| crystal | space group | case | method | local magnetic moment on Fe in the transition state [μ_B] | relaxation volume at the saddle point [Å^3] | minimum Fe-Zr distance at the transition state [Å] |
|---|---|---|---|---|---|---|
| Zr | P6_3/mmc | interstitial Fe diffusion | r2SCAN meta-GGA | 0 | 12.5 | 2.26 |